First-principles data

crystal  case  method  remark  segregation energy from the same sort of site in bulk CoSi2 (negative if bound) (most stable site) [eV]
W substituting for Si at the Σ11 (113)[1-10] symmetric tilt grain boundary in fluorite CoSi2  1.07 solute atoms per nm²  r2SCAN  not checked against measurements  -0.26